{"compound": "Li2BrCl", "space_group": "P3m1", "method": "r2SCAN", "mean atoms-in-molecules (AIM) charge on Li [e]": 0.90, "mean atoms-in-molecules (AIM) charge on Br [e]": -0.89, "mean atoms-in-molecules (AIM) charge on Cl [e]": -0.91}
{"compound": "SbCl2F5", "space_group": "P-1", "method": "r2SCAN+rVV10", "mean atoms-in-molecules (AIM) charge on Sb [e]": 3.38, "mean atoms-in-molecules (AIM) charge on Cl [e]": 0.01, "mean atoms-in-molecules (AIM) charge on F [e]": -0.68}
{"compound": "Y7Ru2Se2", "space_group": "Imm2", "method": "r2SCAN", "mean atoms-in-molecules (AIM) charge on Y [e]": 1.31, "mean atoms-in-molecules (AIM) charge on Ru [e]": -2.97, "mean atoms-in-molecules (AIM) charge on Se [e]": -1.62}
{"compound": "(NH4)2ZnF4", "space_group": "P21/c", "method": "r2SCAN+rVV10", "mean atoms-in-molecules (AIM) charge on N [e]": -1.20, "mean atoms-in-molecules (AIM) charge on H [e]": 0.51, "mean atoms-in-molecules (AIM) charge on Zn [e]": 1.51, "mean atoms-in-molecules (AIM) charge on F [e]": -0.80}
{"compound": "SnNbF6", "space_group": "C2/m", "method": "r2SCAN", "mean atoms-in-molecules (AIM) charge on Sn [e]": 1.74, "mean atoms-in-molecules (AIM) charge on Nb [e]": 2.74, "mean atoms-in-molecules (AIM) charge on F [e]": -0.75}
{"compound": "TlCaTeBr", "space_group": "R3m", "method": "r2SCAN+rVV10", "mean atoms-in-molecules (AIM) charge on Tl [e]": 0.47, "mean atoms-in-molecules (AIM) charge on Ca [e]": 1.51, "mean atoms-in-molecules (AIM) charge on Te [e]": -1.15, "mean atoms-in-molecules (AIM) charge on Br [e]": -0.82}
{"compound": "Zr5Bi3N", "space_group": "P63/mcm", "method": "r2SCAN", "mean atoms-in-molecules (AIM) charge on Zr [e]": 1.24, "mean atoms-in-molecules (AIM) charge on Bi [e]": -1.45, "mean atoms-in-molecules (AIM) charge on N [e]": -1.87}
{"compound": "La5Sn3O", "space_group": "I4/mcm", "method": "r2SCAN", "mean atoms-in-molecules (AIM) charge on La [e]": 1.40, "mean atoms-in-molecules (AIM) charge on Sn [e]": -1.87, "mean atoms-in-molecules (AIM) charge on O [e]": -1.40}
{"compound": "CdZn2Te3", "space_group": "Cc", "method": "r2SCAN+rVV10", "mean atoms-in-molecules (AIM) charge on Cd [e]": 0.59, "mean atoms-in-molecules (AIM) charge on Zn [e]": 0.60, "mean atoms-in-molecules (AIM) charge on Te [e]": -0.60}
{"compound": "C2H16N2Na4O16P4Zn", "space_group": "P-1", "method": "r2SCAN+rVV10", "mean atoms-in-molecules (AIM) charge on H [e]": 0.52}
{"compound": "Mn3Co2", "space_group": "R-3m", "method": "r2SCAN", "mean atoms-in-molecules (AIM) charge on Mn [e]": 0.29, "mean atoms-in-molecules (AIM) charge on Co [e]": -0.44}
{"compound": "Cs2TlGe2I7", "space_group": "C2/m", "method": "r2SCAN+rVV10", "mean atoms-in-molecules (AIM) charge on Cs [e]": 0.83, "mean atoms-in-molecules (AIM) charge on Tl [e]": 0.74, "mean atoms-in-molecules (AIM) charge on Ge [e]": 0.73, "mean atoms-in-molecules (AIM) charge on I [e]": -0.55}
{"compound": "3R-TaS2", "method": "r2SCAN+rVV10", "mean atoms-in-molecules (AIM) charge on Ta [e]": 1.86, "mean atoms-in-molecules (AIM) charge on S [e]": -0.93}
{"compound": "BaSrBe2Cl8", "space_group": "R-3", "method": "r2SCAN+rVV10", "mean atoms-in-molecules (AIM) charge on Ba [e]": 1.68, "mean atoms-in-molecules (AIM) charge on Sr [e]": 1.66, "mean atoms-in-molecules (AIM) charge on Be [e]": 1.72, "mean atoms-in-molecules (AIM) charge on Cl [e]": -0.85}
{"compound": "BaAg2Ta2O7", "space_group": "I4/mmm", "method": "r2SCAN", "mean atoms-in-molecules (AIM) charge on Ag [e]": 0.64, "mean atoms-in-molecules (AIM) charge on Ba [e]": 1.58, "mean atoms-in-molecules (AIM) charge on Ta [e]": 3.02, "mean atoms-in-molecules (AIM) charge on O [e]": -1.27}
{"compound": "C3H4ON2S", "space_group": "P-1", "method": "r2SCAN+rVV10", "mean atoms-in-molecules (AIM) charge on C [e]": 0.85, "mean atoms-in-molecules (AIM) charge on H [e]": 0.32, "mean atoms-in-molecules (AIM) charge on O [e]": -1.24, "mean atoms-in-molecules (AIM) charge on N [e]": -1.31, "mean atoms-in-molecules (AIM) charge on S [e]": 0.05}
{"compound": "Cs13Rb", "space_group": "R-3", "method": "r2SCAN", "mean atoms-in-molecules (AIM) charge on Cs [e]": 0.06, "mean atoms-in-molecules (AIM) charge on Rb [e]": -0.74}
{"compound": "In4Ga2Bi3", "space_group": "P-1", "method": "r2SCAN+rVV10", "mean atoms-in-molecules (AIM) charge on In [e]": 0.16, "mean atoms-in-molecules (AIM) charge on Ga [e]": -0.04, "mean atoms-in-molecules (AIM) charge on Bi [e]": -0.19}
{"compound": "C18H16N4O2S", "space_group": "P1", "method": "r2SCAN+rVV10", "mean atoms-in-molecules (AIM) charge on C [e]": 0.30, "mean atoms-in-molecules (AIM) charge on H [e]": 0.13, "mean atoms-in-molecules (AIM) charge on O [e]": -1.24, "mean atoms-in-molecules (AIM) charge on N [e]": -1.30, "mean atoms-in-molecules (AIM) charge on S [e]": 0.30}
{"compound": "Pd8Pt2Bi", "space_group": "C2/m", "method": "r2SCAN", "mean atoms-in-molecules (AIM) charge on Pd [e]": -0.05, "mean atoms-in-molecules (AIM) charge on Pt [e]": -0.19, "mean atoms-in-molecules (AIM) charge on Bi [e]": 0.75}
{"compound": "Ni3IrZn", "space_group": "P21/c", "method": "r2SCAN", "mean atoms-in-molecules (AIM) charge on Ni [e]": 0.06, "mean atoms-in-molecules (AIM) charge on Ir [e]": -0.59, "mean atoms-in-molecules (AIM) charge on Zn [e]": 0.40}
{"compound": "KNaFe2I8", "space_group": "C2/m", "method": "r2SCAN+U+rVV10", "mean atoms-in-molecules (AIM) charge on K [e]": 0.85, "mean atoms-in-molecules (AIM) charge on Na [e]": 0.86, "mean atoms-in-molecules (AIM) charge on Fe [e]": 1.16, "mean atoms-in-molecules (AIM) charge on I [e]": -0.51}
{"compound": "Sc6ZrSe8", "space_group": "Fm-3m", "method": "r2SCAN", "mean atoms-in-molecules (AIM) charge on Sc [e]": 1.63, "mean atoms-in-molecules (AIM) charge on Zr [e]": 1.69, "mean atoms-in-molecules (AIM) charge on Se [e]": -1.44}
{"compound": "Tl2PbCu(NO2)6", "space_group": "Fmmm", "method": "r2SCAN+U", "mean atoms-in-molecules (AIM) charge on Tl [e]": 0.91, "mean atoms-in-molecules (AIM) charge on Pb [e]": 1.45, "mean atoms-in-molecules (AIM) charge on Cu [e]": 1.07, "mean atoms-in-molecules (AIM) charge on N [e]": 0.48, "mean atoms-in-molecules (AIM) charge on O [e]": -0.60}
{"compound": "La3Ir3Ga8", "space_group": "Immm", "method": "r2SCAN", "mean atoms-in-molecules (AIM) charge on La [e]": 1.47, "mean atoms-in-molecules (AIM) charge on Ir [e]": -1.18, "mean atoms-in-molecules (AIM) charge on Ga [e]": -0.11}
{"compound": "TlMnVSe3", "space_group": "Cmcm", "method": "r2SCAN", "mean atoms-in-molecules (AIM) charge on Tl [e]": 0.61, "mean atoms-in-molecules (AIM) charge on Mn [e]": 1.02, "mean atoms-in-molecules (AIM) charge on V [e]": 1.37, "mean atoms-in-molecules (AIM) charge on Se [e]": -1.00}
{"compound": "Cm4Rh3Cu", "space_group": "Pmm2", "method": "r2SCAN", "average Bader charge of Cm [e]": 1.18, "mean atoms-in-molecules (AIM) charge on Rh [e]": -1.30, "mean atoms-in-molecules (AIM) charge on Cu [e]": -0.82}
{"compound": "Ca3Ga2N4", "space_group": "C2/c", "method": "r2SCAN", "mean atoms-in-molecules (AIM) charge on Ca [e]": 1.46, "mean atoms-in-molecules (AIM) charge on Ga [e]": 1.44, "mean atoms-in-molecules (AIM) charge on N [e]": -1.82}
{"compound": "MgSn", "space_group": "R-3m", "method": "r2SCAN", "mean atoms-in-molecules (AIM) charge on Mg [e]": 1.51, "mean atoms-in-molecules (AIM) charge on Sn [e]": -1.51}
{"compound": "CsLiSO3·2H2O", "space_group": "Cm", "method": "r2SCAN", "mean atoms-in-molecules (AIM) charge on Cs [e]": 0.90, "mean atoms-in-molecules (AIM) charge on Li [e]": 0.90, "mean atoms-in-molecules (AIM) charge on H [e]": 0.63, "mean atoms-in-molecules (AIM) charge on S [e]": 2.59, "mean atoms-in-molecules (AIM) charge on O [e]": -1.38}
{"compound": "YMn2Pd9", "space_group": "P4/mmm", "method": "r2SCAN", "mean atoms-in-molecules (AIM) charge on Y [e]": 1.73, "mean atoms-in-molecules (AIM) charge on Mn [e]": 0.97, "mean atoms-in-molecules (AIM) charge on Pd [e]": -0.41}
{"compound": "WNiPt6", "space_group": "I4/mmm", "method": "r2SCAN", "mean atoms-in-molecules (AIM) charge on W [e]": 1.43, "mean atoms-in-molecules (AIM) charge on Ni [e]": 0.21, "mean atoms-in-molecules (AIM) charge on Pt [e]": -0.27}